Computed values

We ran r2SCAN+D4 on Bi2Ag (P31m) and found that its mean atomic volume is 27.0 Å^3/atom.
We ran r2SCAN on Zr2S (Pnnm) and found that its mean atomic volume is 18.7 Å^3/atom.
When InNa3O3 (P21/c) is calculated with r2SCAN, the mean atomic volume is 14.9 Å^3/atom.
When In6Te7 (P21/m) is calculated with r2SCAN+rVV10, the mean atomic volume is 31.2 Å^3/atom.
When GaHo2Sb4 (P-4m2) is calculated with r2SCAN+rVV10, the mean atomic volume is 26.4 Å^3/atom.
We ran r2SCAN on cubic double perovskite UZnBa2O6 and found that its mean atomic volume is 14.8 Å^3/atom.
When Pt3V2 (I4/mmm) is calculated with r2SCAN, the mean atomic volume is 14.4 Å^3/atom.
We ran r2SCAN+rVV10 on Al3Fe8 (R-3m) and found that its mean atomic volume is 12.1 Å^3/atom.